Computed values

We ran DFT-r2SCAN on rock-salt GaN [Fm-3m, No. 225] and found that its heat of formation is -0.18 eV per atom. Measurements on GaN (P63mc) find a formation enthalpy of -37.7 kcal/mol, or -0.817 eV/atom (N2 equilibrium pressure). We ran rVV10 on InSiTe3 [C2/m] and found that its heat of formation is -0.17 eV per atom. We ran optB88-vdW on Co2Ir [P-6m2, No. 187] (remark: not the ground state) and found that its heat of formation is 0.07 eV per atom. When Li2RaGeSe4 [I-42m, No. 121] is calculated with LDA+SOC (remark: doubtful: it includes the strain energy of another functional's geometry), the heat of formation is -1.12 eV per atom. When Cs3Rb3H3BrCl2 [Cm, No. 8] is calculated with AM05, the heat of formation is -1.19 eV per atom. We ran MACE-MPA-0 (machine-learned potential) on GaAlBSbP2 [C2, No. 5] and found that its heat of formation is -0.08 eV per atom. We ran DFT-PBEsol on LiBTiO4 [I-4, No. 82] and found that its heat of formation is -2.70 eV per atom. We ran DFT-r2SCAN on YRhAu2 [P4/mmm, No. 123] and found that its heat of formation is -0.72 eV per atom. We ran optB86b-vdW on Sn3TiS7Te [P3m1, No. 156] (remark: doubtful: it includes the strain energy of another functional's geometry) and found that its heat of formation is -0.68 eV per atom. When TiPtSSe3 [P3m1] is calculated with r2SCAN+D3(BJ), the heat of formation is -0.92 eV per atom. We ran PET-OMat-S (machine-learned potential) on Pb5Sn3Se8 [R-3m, No. 166] and found that its heat of formation is -0.52 eV per atom. We ran DFT-PBEsol on BePb2SnTe4 [P2/m, No. 10] and found that its heat of formation is -0.15 eV per atom. When CdZn4Se4Te [Imm2, No. 44] is calculated with MACE-MPA-0+D3(BJ) (machine-learned potential), the heat of formation is -0.59 eV per atom. We ran vdW-DF2 on Ag2InGaTe4 [I-42m] and found that its heat of formation is -0.28 eV per atom. When MgPbP2O8 [C2/m] is calculated with DFT-PBEsol, the heat of formation is -2.08 eV per atom. We ran DFT-HSE06 on BaAg2SiSTe3 [Cm, No. 8] and found that its heat of formation is -0.74 eV per atom. When Cu2SiSeS3 [P1, No. 1] is calculated with DFT-r2SCAN, the heat of formation is -0.40 eV per atom. We ran r2SCAN+SOC on SrCu2Ag3 [R3m, No. 160] and found that its heat of formation is 0.04 eV per atom. We ran DFT-PBEsol on Al2SeS [Pmn2_1, No. 31] and found that its heat of formation is -0.69 eV per atom. When Al4PAs2Sb [Pmm2, No. 25] is calculated with PET-MAD-S 1.6 (machine-learned potential), the heat of formation is -0.52 eV per atom. When ZrSn2Se6 [C2/m] is calculated with r2SCAN+D3(BJ), the heat of formation is -0.78 eV per atom. We ran MACE-MPA-0 (machine-learned potential) on CaCuO2 [P4/mmm] and found that its heat of formation is -1.92 eV per atom. We ran DFT (LDA) on Cs2SICl3Br2 [Fmm2, No. 42] and found that its heat of formation is -1.27 eV per atom. When Ga3Al2N4Sb [R3m] is calculated with TPSS (remark: doubtful: it includes the strain energy of another functional's geometry), the heat of formation is -0.69 eV per atom.